DFT results

1. CdInGaO4 [Imma]: PBE a-axis lattice constant 6.282 angstrom, cell parameter along the b axis 6.499 angstrom, c-axis lattice parameter 9.051 angstrom
2. LaYTa2O8 [C2]: r²SCAN a-axis lattice constant 7.116 angstrom, cell parameter along the b axis 11.22 angstrom, c-axis lattice parameter 5.110 angstrom